DFT results

According to r²SCAN+rVV10, initially bare anatase TiO2(101), after replacing 1.7 O per nm² by 2 Cl each (1.16 nm² cell) has a Q_Bader (mean) of added Cl bound to 2 Ti of -0.59 e and an average Cl–Ti bond length of added Cl bonded to 2 Ti of 2.461 Å.